Computed values

ZnCdMg₃₀O₃₂ in No. 123 was studied in r²SCAN, where its mass-specific isochoric heat capacity at 298 K equals 0.839 J/(g K).
SnGa₄Ba₄Se₁₂ in No. 114 (T/K = 600) was studied in r²SCAN+rVV10, where its lattice thermal conductivity along the a axis within a single 100 nm grain equals 0.44 W/m·K, its κ_L along b in a single 100 nm grain equals 0.44 W/m·K and its lattice thermal conductivity κ_L of an individual 100 nm crystallite along the c axis equals 0.65 W/m·K.
zinc aluminum selenide in No. 82 was studied in r²SCAN, where its maximum longitudinal piezoelectric stress coefficient equals 0.11 C/m2, its largest longitudinal piezoelectric modulus d equals 1.4 pC/N, its highest shear-mode piezoelectric charge coefficient equals 2.7 pC/N, its absolute hydrostatic piezoelectric constant d_h equals 0.0 pC/N, its maximum longitudinal piezoelectric voltage coefficient equals 19.0 mV m/N and its maximum k_t² equals 0.2 %.
Within r²SCAN+U, NiCo2SiO4 in Cm (remark: may be too low, without LO-TO splitting) is found to have a maximum phonon wavenumber of 967 cm⁻¹.
Within r²SCAN, YScAs₂O₈ in No. 119 (T/K = 300) is found to have an a-axis lattice thermal conductivity of 6.6 W/m·K, a κ_L,b of 6.6 W/m·K and a c-axis lattice thermal conductivity of 8.2 W/m·K.
Electrons in LaSiP3 in P21/c was studied in HSE06 + spin-orbit coupling, where its S (900 K, doping 1e+18 cm⁻³) equals -623 μV K⁻¹, its S (900 K, doping 1e+19 cm⁻³) equals -432 μV K⁻¹, its S (900 K, doping 1e+20 cm⁻³) equals -255 μV K⁻¹ and its S (900 K, doping 1e+21 cm⁻³) equals -128 μV K⁻¹.
CoMgO₂ in No. 11 was studied in r²SCAN+U, where its average phonon frequency of the Mg atoms equals 340 cm⁻¹, its average phonon frequency of the Co atoms equals 214 cm⁻¹ and its average phonon frequency of the O atoms equals 419 cm⁻¹.
Within r²SCAN+rVV10, C₈H₁₀K₂N₂Zn in No. 15 (remark: without LO-TO splitting) is found to have a highest optical phonon frequency at Γ of 3529 cm⁻¹.
ZrMg₂O₄ in No. 12 was studied in r²SCAN, where its formation energy from the elements equals -3.21 eV atom⁻¹.
Within r²SCAN, Rh₂Th in No. 194 is found to have a plasma frequency of 2.5 eV, an rms electron speed at E_F of 0.42 ×10⁶ m/s, a ħω_ln of 8.8 meV, an Allen–Dynes root-mean-square phonon frequency ω_2 of 11 meV, an Eliashberg function moment 2∫ω α²F(ω) dω of 32 meV² and an energy below which phonons contribute 50% of the EPC constant λ of 9.2 meV.
CrAlPtO₆ in No. 102 was studied in r²SCAN, where its average phonon frequency of the Pt atoms equals 213 cm⁻¹, its average phonon frequency of the Al atoms equals 391 cm⁻¹, its average phonon frequency of the Cr atoms equals 320 cm⁻¹ and its average phonon frequency of the O atoms equals 509 cm⁻¹.
Within r²SCAN + spin-orbit coupling, holes in Cu2P7 in C2/m (remark: The undoped crystal's own electrons and holes change the coefficient by 10 μV/K or more up to 10¹⁸ per cm³ at 900 K, and the second set's often at heavier doping and lower temperature too. Those values hang on the gap, and on giving electrons and holes the same relaxation time. r2SCAN usually makes a gap too narrow. HSE06 gives these bands a gap of 1.29 eV) is found to have a largest ratio of power factor to scattering time at room temperature with a thermopower of at least 100 μV/K in magnitude of 3.1 ×10¹⁰ W/(m K² s) and a largest ratio of power factor to scattering time at 600 K with a thermopower of at least 100 μV/K in magnitude of 11 ×10¹⁰ W/(m K² s).
L10 CuNi (T/K = 600) was studied in r²SCAN, where its median phonon mean free path for heat conduction equals 4.9 nm, its median group velocity v_g of the heat carriers equals 2.8 km/s and its median heat-carrier lifetime equals 1.6 ps.
Conduction electrons in Mo₂Se₃S in No. 187 was studied in r²SCAN + spin-orbit coupling (remark: The undoped crystal's own electrons and holes change the coefficient by 10 μV/K or more up to 10¹⁸ per cm³ at 600 K and up to 10¹⁹ at 900 K, and the second set's often at heavier doping and lower temperature too. Those values hang on the gap, and on giving electrons and holes the same relaxation time. r2SCAN usually makes a gap too narrow), where its S (300 K, doping 1e+18 cm⁻³) equals -469 μV K⁻¹, its S (300 K, doping 1e+19 cm⁻³) equals -271 μV K⁻¹ and its S (300 K, doping 1e+20 cm⁻³) equals -86 μV K⁻¹.
Tl₅Se₂I in No. 140 was studied in r²SCAN+rVV10, where its average phonon frequency of the Tl atoms equals 46 cm⁻¹, its average phonon frequency of the Se atoms equals 91 cm⁻¹ and its average phonon frequency of the I atoms equals 63 cm⁻¹.
Within r²SCAN+rVV10 and r²SCAN, rubidium cadmium trichloride in No. 62 is found to have a ν of the strongest IR band of 163 cm⁻¹, a band strength A of the most intense IR absorption of 114 km/mol, a total infrared intensity of 555 km/mol and a highest infrared-active longitudinal optical mode frequency of 258 cm⁻¹.
Al₂Mo₃C in No. 213 was studied in r²SCAN (remark: has imaginary modes; without LO-TO splitting), where its highest optical phonon frequency at Γ equals 664 cm⁻¹.
Mn2ZrGe4O12 in P4/nbm was studied in r²SCAN+U, where its rms vibrational amplitude of oxygen in the c direction at 298 K equals 0.081 angstrom and its root-mean-square displacement of oxygen perpendicular to the c axis at 298 K equals 0.081 angstrom.
Within r²SCAN+U, BaMnPO₄F₂ in No. 14 (T/K = 300) is found to have a median phonon mean free path for heat conduction of 4.4 nm, a median group velocity v_g of the heat carriers of 2.0 km/s and a median heat-carrier lifetime of 2.5 ps.
Au₃CsS₂ in No. 164 was studied in r²SCAN+rVV10, where its mass-specific isochoric heat capacity at 298 K equals 0.178 J/(g K).
Conduction electrons in GeOSe in No. 14 was studied in HSE06 + spin-orbit coupling, where its S (600 K, doping 1e+18 cm⁻³) equals -505 μV K⁻¹, its S (600 K, doping 1e+19 cm⁻³) equals -311 μV K⁻¹, its S (600 K, doping 1e+20 cm⁻³) equals -143 μV K⁻¹ and its S (600 K, doping 1e+21 cm⁻³) equals -42 μV K⁻¹.
Al₄SiC₄ in No. 186 was studied in r²SCAN, where its VBM shift per unit temperature at room temperature excluding lattice expansion equals 0.17 meV/K, its zero-point renormalization of the valence band maximum at fixed lattice parameters equals 125 meV and its valence band edge shift at room temperature (fixed lattice) equals 152 meV.
orthorhombic TiGd₂O₅ was studied in HSE06, where its ε_∞ equals 3.95, its n equals 1.99, its birefringence equals 0.021, its reflectance R (hν < E_g) equals 0.109 and its α_el equals 13.2 Å³ per formula unit.
Conduction electrons in tetragonal neodymium orthovanadate was studied in HSE06, where its S (300 K, doping 1e+18 cm⁻³) equals -500 μV K⁻¹, its S (300 K, doping 1e+19 cm⁻³) equals -304 μV K⁻¹, its S (300 K, doping 1e+20 cm⁻³) equals -128 μV K⁻¹ and its S (300 K, doping 1e+21 cm⁻³) equals -33 μV K⁻¹.